First-principles data

Formula	Space group	Theory	Result
SnCdBa	P6_3mc	LDA	density of states within about 0.2 eV of the Fermi level 0.072 states/eV per atom
TaSi3C4	P3m1	PBEsol	density of states within about 0.2 eV of the Fermi level 0.309 states/eV per atom; shear modulus (Hill average) 117.9 GPa; Young's modulus (Hill average) 299.1 GPa; elastic constant C11 433.4 GPa; elastic constant C12 115.3 GPa; elastic constant C13 87.41 GPa